{"formula": "GaAl4N5", "sg": "R3m", "xc": "mTASK", "theoretical band-gap energy [eV]": 4.29}